## Ga$_2$OCl$_4$ (space group P$\bar{1}$, #2)
HSE06 hybrid DFT results
calculated minimum direct band gap: 4.64 eV

## MgGa2Te4 (space group P-42m)
HSE06 hybrid DFT results
calculated minimum direct band gap: 1.48 eV